r2SCAN gives Ga3RhLa2 (#8) a perceptual lightness L* of 78, a color coordinate a* of 1, a yellowness (b*) of 1 and a C* value in CIELAB color space of 2.
r2SCAN predicts that Ni2Ti3Si3 (#63) has a perceptual lightness L* of 76, a color coordinate a* of -1, a yellowness (b*) of 3 and a C* value in CIELAB color space of 3.
r2SCAN gives Bi2In9Mg (#123) a perceptual lightness L* of 94, a color coordinate a* of 0.00, a yellowness (b*) of 0.00 and a C* value in CIELAB color space of 0.00.
r2SCAN predicts that RhSc3O (#140) has a perceptual lightness L* of 70, a color coordinate a* of -1, a yellowness (b*) of -8 and a C* value in CIELAB color space of 8.
r2SCAN predicts that Ir2TaZrSr (#119) has a perceptual lightness L* of 69, a color coordinate a* of 5, a yellowness (b*) of -3 and a C* value in CIELAB color space of 6.
r2SCAN gives Zn2PtSc2 (#65) a perceptual lightness L* of 76, a color coordinate a* of 1, a yellowness (b*) of 12 and a C* value in CIELAB color space of 12.
r2SCAN gives Au2Sb (#12) a perceptual lightness L* of 85, a color coordinate a* of 0.00, a yellowness (b*) of 0.00 and a C* value in CIELAB color space of 1.
r2SCAN gives Ga9Rh2Y3 (#71) a perceptual lightness L* of 80, a color coordinate a* of 2, a yellowness (b*) of 2 and a C* value in CIELAB color space of 3.
r2SCAN gives MgIr2Ga (P4/mmm) a perceptual lightness L* of 72, a color coordinate a* of -2, a yellowness (b*) of -2 and a C* value in CIELAB color space of 3.
r2SCAN predicts that Nb2Y2C3 (#12) has a perceptual lightness L* of 71, a color coordinate a* of 3, a yellowness (b*) of 4 and a C* value in CIELAB color space of 6.
r2SCAN predicts that Zn4CrMg (#216) has a perceptual lightness L* of 82, a color coordinate a* of -1, a yellowness (b*) of -5 and a C* value in CIELAB color space of 5.
r2SCAN gives Sr2Au3Ga4Ge (P-4m2) a perceptual lightness L* of 82, a color coordinate a* of 1, a yellowness (b*) of 7 and a C* value in CIELAB color space of 7.
r2SCAN gives Ag2Pd3Sb2 (#166) a perceptual lightness L* of 79, a color coordinate a* of 1, a yellowness (b*) of 9 and a C* value in CIELAB color space of 9.
r2SCAN gives Ni4HoP2 (#136) a perceptual lightness L* of 75, a color coordinate a* of 2, a yellowness (b*) of 8 and a C* value in CIELAB color space of 9.
r2SCAN gives In2Sc6O (#225) a perceptual lightness L* of 77, a color coordinate a* of -3, a yellowness (b*) of 9 and a C* value in CIELAB color space of 10.
r2SCAN gives Ga2Mg2La (#123) a perceptual lightness L* of 79, a color coordinate a* of 4, a yellowness (b*) of 2 and a C* value in CIELAB color space of 4.
r2SCAN gives SnAu2Cu2 (#127) a perceptual lightness L* of 87, a color coordinate a* of 1, a yellowness (b*) of 6 and a C* value in CIELAB color space of 6.
r2SCAN predicts that GaLa2Si2 (#71) has a perceptual lightness L* of 78, a color coordinate a* of 3, a yellowness (b*) of 2 and a C* value in CIELAB color space of 3.
r2SCAN gives Al4V2Ta (#139) a perceptual lightness L* of 77, a color coordinate a* of -3, a yellowness (b*) of 4 and a C* value in CIELAB color space of 5.
r2SCAN+rVV10 gives InSr3P (#12) a perceptual lightness L* of 70, a color coordinate a* of -2, a yellowness (b*) of 4 and a C* value in CIELAB color space of 4.
r2SCAN gives Al6Y (#125) a perceptual lightness L* of 85, a color coordinate a* of 0.00, a yellowness (b*) of -5 and a C* value in CIELAB color space of 5.
r2SCAN predicts that CuTi2B2 (#65) has a perceptual lightness L* of 75, a color coordinate a* of -4, a yellowness (b*) of 6 and a C* value in CIELAB color space of 7.
r2SCAN predicts that Ru4FeTa5 (#123) has a perceptual lightness L* of 77, a color coordinate a* of 0.00, a yellowness (b*) of -2 and a C* value in CIELAB color space of 2.
r2SCAN gives Ir5CuS8 (#216) a perceptual lightness L* of 65, a color coordinate a* of 3, a yellowness (b*) of -7 and a C* value in CIELAB color space of 8.